- trigonal WMo₂ReS₈ in P3m1, trigonal, +2.25% biaxial strain in the (0001) plane, other dimensions held: PBE+D3(BJ) maximum local spin moment 0.385 μB, strain energy Es 9.768 meV per atom, mean in-plane normal stress in the tension-positive convention 4.393 GPa